Q: What does DFT (r2SCAN) give for Zr3NbIn2 in Cmmm?
A: The bare plasma frequency ωpl is 2.05 eV, the √⟨v_F²⟩ is 2.42 ×10⁵ m/s, the electrical resistivity times electron MFP is 31.3 ×10⁻¹⁶ Ω m², the smallest principal plasma frequency is 1.89 eV, the largest principal plasma frequency is 2.22 eV and the resistivity–mean free path product along the best axis is 25.1 ×10⁻¹⁶ Ω m².